Calculated properties

ZrAgGa₂ (space group P4/mmm), at 6 GPa | DFT (PBEsol) | near-Fermi-level density of states (DOS, window half-width ≈ 0.2 eV) 0.341 states/eV per atom | mean Fermi speed 6.423 10⁵ m/s